Simulation summary

non-crystalline In-Zn oxide of metal composition In:Zn = 1:2, O atom (bonded to 2 In and 2 Zn; 2.65 Å from the defect) at interstitial H (charge -1; as H on metal; nearest metals Zn at 1.5 Å, In at 2.2 Å, Zn at 2.5 Å, In at 2.6 Å and Zn at 2.8 Å) / HSE06 on r2SCAN geometries (remark: such values missed their lab check; a learned potential made the glass; usually not the lowest form at this charge; includes a lasting rearrangement of the glass) / ¹⁷O quadrupole coupling constant (C_Q) -3.91 MHz
non-crystalline In-Ga oxide of metal composition In:Ga = 2:1, O atom (bonded to 2 In and 1 Ga; to 3 In and 1 Ga without the defect; 2.19 Å from the defect) at interstitial H (charge -1; as a hydroxyl; nearest metals Ga at 2.4 Å, In at 2.6 Å, In at 2.6 Å, Ga at 2.8 Å and In at 2.9 Å) / HSE06 on r2SCAN geometries (remark: such values missed their lab check; a learned potential made the glass; metals trap two of the electrons, and in HSE06 such forms are almost never as stable as charge +1) / ¹⁷O quadrupole coupling constant (C_Q) 4.52 MHz
amorphous InGaZnO4 generated with a cooling rate of 270 K/ps, O atom (bonded to 3 In and 1 Zn; 3.80 Å from the defect) at an O vacancy (charge +2; the missing O was bonded to 3 In and 1 Zn; nearest metals In at 1.8 Å, Zn at 2.2 Å, In at 2.4 Å, In at 2.6 Å and Zn at 3.3 Å) / r²SCAN (remark: such values missed their lab check; a learned potential made the glass; includes a lasting rearrangement of the glass) / ¹⁷O quadrupole coupling constant (C_Q) 2.08 MHz / asymmetry parameter of the nuclear quadrupole interaction 0.75
a-InGaZnO (In:Ga:Zn = 2:2:1), O atom (bonded to 2 In and 2 Ga; 2.41 Å from the defect) at interstitial H (charge -1; as H on metal; nearest metals In at 2.0 Å, Ga at 2.1 Å, In at 2.2 Å, Ga at 2.6 Å and Ga at 3.0 Å) / HSE06 on r2SCAN geometries (remark: such values missed their lab check; a learned potential made the glass; usually not the lowest form at this charge) / ¹⁷O quadrupole coupling constant (C_Q) 2.66 MHz
amorphous In-Ga-Zn oxide (In:Ga:Zn = 1:1:2), O atom (bonded to 2 In and 2 Zn; 3.20 Å from the defect) at an O vacancy holding two H (charge +2; as one H on metal and a hydroxyl; the missing O was bonded to 2 In and 2 Zn; nearest metals In at 2.0 Å, Zn at 2.5 Å, In at 2.8 Å, Zn at 3.1 Å and Zn at 3.5 Å) / LAK on r2SCAN geometries (remark: such values missed their lab check; a learned potential made the glass; the sign means little, as η is near 1) / ¹⁷O quadrupole coupling constant (C_Q) 0.89 MHz
a-InGaZnO (In:Ga:Zn = 2:3:1), O atom (bonded to 2 In and 1 Ga; to 2 In, 1 Ga and 1 Zn without the defect; 3.23 Å from the defect) at an O vacancy holding one H (charge -1; as H on metal; the missing O was bonded to 2 In, 1 Ga and 1 Zn; nearest metals In at 1.5 Å, In at 1.8 Å, In at 2.6 Å, In at 2.8 Å and Ga at 3.4 Å) / r²SCAN (remark: such values missed their lab check; a learned potential made the glass; metals trap two of the electrons, and in HSE06 such forms are almost never as stable as charge +1) / ¹⁷O quadrupole coupling constant (C_Q) 4.16 MHz / asymmetry parameter of the nuclear quadrupole interaction 0.72
a-InGaZnO (In:Ga:Zn = 4:2:3), O atom (bonded to 1 In, 1 Ga and 2 Zn; 3.91 Å from the defect) at interstitial H (charge +1; as a hydroxyl; nearest metals Zn at 2.4 Å, In at 2.4 Å, In at 2.7 Å, In at 2.8 Å and In at 3.0 Å) / HSE06 on r2SCAN geometries (remark: such values missed their lab check; a learned potential made the glass) / ¹⁷O quadrupole coupling constant (C_Q) -2.84 MHz
amorphous In-Ga-Zn oxide (In:Ga:Zn = 2:1:2), O atom (bonded to 3 In; 3.74 Å from the defect) at an O vacancy (charge +2; the missing O was bonded to 2 In and 2 Zn; nearest metals Zn at 1.8 Å, In at 2.3 Å, Zn at 2.9 Å, In at 2.9 Å and Zn at 3.2 Å) / HSE06 on r2SCAN geometries (remark: such values missed their lab check; a learned potential made the glass) / ¹⁷O quadrupole coupling constant (C_Q) 5.80 MHz
a-InGaZnO (In:Ga:Zn = 3:1:1), O atom (bonded to 3 In at 2.08 to 2.17 Å), defect-free, melt-quenched sample 3 / HSE06 on r2SCAN geometries (remark: such values missed their lab check; a learned potential made the glass) / ¹⁷O quadrupole coupling constant (C_Q) -4.32 MHz
a-InGaZnO (In:Ga:Zn = 5:1:3), O atom (bonded to 2 In and 2 Zn; 2.83 Å from the defect) at an O vacancy holding two H (charge +2; as one H on metal and a hydroxyl; the missing O was bonded to 3 In and 1 Ga; nearest metals Ga at 1.8 Å, In at 2.3 Å, In at 2.3 Å, In at 2.3 Å and In at 3.5 Å) / HSE06 on r2SCAN geometries (remark: such values missed their lab check; a learned potential made the glass) / ¹⁷O quadrupole coupling constant (C_Q) 2.83 MHz
amorphous In-Ga-Zn oxide (In:Ga:Zn = 3:2:1), O atom (bonded to 2 In and 1 Ga at 1.83 to 2.12 Å), defect-free, quenched sample 2 / r2SCAN with semicore states (remark: such values missed their lab check; a learned potential made the glass) / ¹⁷O quadrupole coupling constant (C_Q) 5.74 MHz
non-crystalline Ga-Zn oxide of metal composition Ga:Zn = 5:1, O atom (bonded to 2 Ga and 1 Zn at 1.85 to 1.99 Å), defect-free, melt-quenched sample 1 / LAK on r2SCAN geometries (remark: such values missed their lab check; a learned potential made the glass) / ¹⁷O quadrupole coupling constant (C_Q) 2.77 MHz
a-InGaZnO (In:Ga:Zn = 1:2:1), O atom (bonded to 1 In and 2 Ga; 2.95 Å from the defect) at an O vacancy (charge 0; the missing O was bonded to 1 In, 1 Ga and 1 Zn; nearest metals Ga at 1.6 Å, Zn at 1.8 Å, In at 2.0 Å, Zn at 3.4 Å and Ga at 3.5 Å) / HSE06 on r2SCAN geometries (remark: such values missed their lab check; a learned potential made the glass) / ¹⁷O quadrupole coupling constant (C_Q) 5.09 MHz
a-InGaZnO (In:Ga:Zn = 2:1:1), O atom (bonded to 1 In, 1 Ga and 1 Zn at 1.82 to 2.08 Å) (the higher in coupling of 2 such), defect-free, melt-quenched sample 2 / HSE06 on r2SCAN geometries (remark: such values missed their lab check; a learned potential made the glass) / ¹⁷O quadrupole coupling constant (C_Q) 4.84 MHz
non-crystalline In-Ga oxide of metal composition In:Ga = 3:1, O atom (bonded to 2 In and 1 Ga at 1.92 to 2.11 Å), defect-free, melt-quenched sample 4 / r2SCAN with semicore states (remark: such values missed their lab check; a learned potential made the glass) / ¹⁷O quadrupole coupling constant (C_Q) 4.54 MHz
amorphous In2O3, O atom (bonded to 4 In; 3.44 Å from the defect) at an O vacancy (charge 0; the missing O was bonded to 4 In; nearest metals In at 1.6 Å, In at 1.8 Å, In at 2.2 Å, In at 2.5 Å and In at 3.6 Å) / LAK on r2SCAN geometries (remark: such values missed their lab check; a learned potential made the glass) / ¹⁷O quadrupole coupling constant (C_Q) -1.83 MHz
amorphous In-Ga-Zn oxide (In:Ga:Zn = 3:1:2), O atom (bonded to 3 In and 1 Ga; 3.32 Å from the defect) at interstitial H (charge +1; as a hydroxyl; nearest metals In at 2.6 Å, In at 2.6 Å, In at 2.7 Å, Ga at 2.8 Å and Ga at 2.9 Å) / HSE06 on r2SCAN geometries (remark: such values missed their lab check; a learned potential made the glass) / ¹⁷O quadrupole coupling constant (C_Q) 2.65 MHz
amorphous Ga-Zn oxide (Ga:Zn = 1:1), O atom (bonded to 1 Ga and 3 Zn; 3.46 Å from the defect) at interstitial H (charge -1; as a hydroxyl; nearest metals Ga at 2.5 Å, Ga at 2.5 Å, Zn at 2.5 Å, Zn at 2.6 Å and Zn at 2.8 Å) / HSE06 on r2SCAN geometries (remark: such values missed their lab check; a learned potential made the glass; metals trap two of the electrons, and in HSE06 such forms are almost never as stable as charge +1) / ¹⁷O quadrupole coupling constant (C_Q) 2.68 MHz
a-InGaZnO (In:Ga:Zn = 1:3:6), O atom (bonded to 1 Ga and 3 Zn; 3.76 Å from the defect) at interstitial H (charge +1; as a hydroxyl; nearest metals Ga at 2.4 Å, Zn at 2.6 Å, Zn at 2.7 Å, Zn at 2.8 Å and Ga at 3.2 Å) / LAK on r2SCAN geometries (remark: such values missed their lab check; a learned potential made the glass; the sign means little, as η is near 1) / ¹⁷O quadrupole coupling constant (C_Q) 3.08 MHz
non-crystalline Ga-Zn oxide of metal composition Ga:Zn = 1:2, O atom (bonded to 1 Ga and 2 Zn; 3.87 Å from the defect) at interstitial H (charge -1; as a hydroxyl; nearest metals Zn at 2.3 Å, Zn at 2.4 Å, Ga at 2.6 Å, Ga at 2.6 Å and Ga at 2.9 Å) / LAK on r2SCAN geometries (remark: such values missed their lab check; a learned potential made the glass; metals trap two of the electrons, and in HSE06 such forms are almost never as stable as charge +1) / ¹⁷O quadrupole coupling constant (C_Q) 4.86 MHz
amorphous In-Zn oxide (In:Zn = 1:1), O atom (bonded to 4 In at 2.12 to 2.32 Å), defect-free, quenched sample 4 / HSE06 on r2SCAN geometries (remark: such values missed their lab check; a learned potential made the glass) / ¹⁷O quadrupole coupling constant (C_Q) -1.71 MHz
amorphous In-Ga oxide (In:Ga = 1:2), O atom (bonded to 1 In and 2 Ga at 1.85 to 2.18 Å), defect-free, quenched sample 1 / r²SCAN (remark: such values missed their lab check; a learned potential made the glass) / ¹⁷O quadrupole coupling constant (C_Q) 4.94 MHz / asymmetry parameter of the nuclear quadrupole interaction 0.61
non-crystalline In-Ga oxide of metal composition In:Ga = 1:1, O atom (bonded to 1 In and 2 Ga; 3.20 Å from the defect) at an O vacancy (charge 0; the missing O was bonded to 1 In and 2 Ga; nearest metals Ga at 1.6 Å, In at 2.2 Å, Ga at 3.1 Å, Ga at 3.7 Å and In at 3.8 Å) / HSE06 on r2SCAN geometries (remark: such values missed their lab check; a learned potential made the glass) / ¹⁷O quadrupole coupling constant (C_Q) -5.62 MHz
a-InGaZnO (In:Ga:Zn = 1:4:1), O atom (bonded to 2 In and 1 Ga; 2.62 Å from the defect) at an O vacancy holding one H (charge -1; as H on metal; the missing O was bonded to 1 In and 2 Ga; nearest metals Ga at 1.4 Å, In at 1.9 Å, Ga at 2.1 Å, In at 3.4 Å and Ga at 3.5 Å) / HSE06 on r2SCAN geometries (remark: such values missed their lab check; a learned potential made the glass; metals trap two of the electrons, and in HSE06 such forms are almost never as stable as charge +1) / ¹⁷O quadrupole coupling constant (C_Q) 5.54 MHz